Computed values

Ru(0001) surface covered by a quarter monolayer of oxygen on hcp sites in a (2×2) pattern, reaction Hf(NMe2)4 → C8H23HfN4* + H* (by C-H scission, on the surface's metal atoms; Hf(NMe2)4 = tetrakis(dimethylamido)hafnium) at a full inhibitor layer of aniline (bound by aniline → C6H6N* + ½ H2; 4.0 per nm²), less one molecule per cell,, 1.76 nm² supercell
functional: rev-vdW-DF2//r²SCAN+rVV10
remark: not checked against measurements
ΔE‡ relative to the separated reactants: 0.05 eV
activation barrier relative to the adsorbed state: 0.96 eV
inhibitor-induced shift in transition-state energy (inhibited minus uninhibited surface, each at its best site): 1.97 eV
ΔEr for forming the adsorbed products from the non-interacting reactants: -0.09 eV